r²SCAN+rVV10 predicts that antipolar orthorhombic ZrO₂ (space group Pbca) in which vanadium substitutes for 3.12% of the cations and nitrogen for 1.56% of the anions (stress-free, one quasi-random Zr31VO63N cell) (remark: not checked against measurements) has an energy above the polar orthorhombic phase (Pca2_1) of -8.2 meV per formula unit.